Simulation summary

| formula | case | functional | (+/−) transition level above the valence band [eV] | (+/−) transition level below the conduction band [eV] |
|---|---|---|---|---|
| scheelite-type LaAsO4 | H interstitial defect | HSE06 | 4.36 | 1.92 |